DFT results

formula, symmetry, method, remark, result
TmCuSb₂, #129, DFT-r2SCAN, -, crystal density 8.91 g cm⁻³
Na₂TbMoO₄(PO₄), #73, DFT-r2SCAN, 4f levels left out, distance to the convex hull 23 meV per atom; crystal density 4.07 g cm⁻³
K₂PbUCl₈, #10, r²SCAN+U, -, size of the spin moment per uranium atom with spin-orbit interaction included 1.74 μB; total spin moment M_spin with spin–orbit coupling (SOC) 1.89 μB per formula unit
BaRhIn₄, #63, DFT-r2SCAN, -, Ba 5d partial density of states at the Fermi level per eV per Ba atom 0.52; Rh 4d partial density of states at the Fermi level per eV per Rh atom 0.46; In 5s partial density of states at the Fermi level per eV per In atom 0.047; In 5p partial density of states at the Fermi level per eV per In atom 0.37